Simulation summary

r²SCAN+rVV10 run on a bilayer of boron phosphide on MoSSe (Se-Mo-S from the bottom) with its upper layer shifted 5/12 of the cell's long diagonal from AbA Ac stacking, sites lettered from the bottom, anions in capitals, strained to a common lattice, AbA Ba is at 1/3 (remark: not checked against measurements) finished: energy relative to AbA Ba stacking = 0.20 meV per unit cell, interlayer spacing between the facing atomic planes = 3.519 Å, electrostatic potential step (vacuum above minus below) = -616.9 mV